Calculations on Ba1 O4 Sr1 (space group Cmmm) with optB86b-vdW (remark: doubtful: it includes the strain energy of another functional's geometry) yield an E_mix (ref. BaO2 and SrO2, both I4/mmm) of 27.57 meV per atom.
With MACE-MPA-0+D3(BJ) (machine-learned potential), we obtain for Ba1 O8 Sr3 (space group Immm) (remark: doubtful: the cell and its end members may not have kept one structure) an E_mix (ref. BaO2 and SrO2, both I4/mmm) of 16.53 meV per atom.